| compound | space group | system | functional | calculated lowest direct bandgap [eV] | expt. |
|---|---|---|---|---|---|
| Li₂SrSnS₄ | I-42m, #121 | ε_[100] = +1.2%, uniaxial | GGA-PBEsol | 2.402 | unstrained Li2SrSnS4 (tetragonal, I-42m): band gap = 3.1 eV |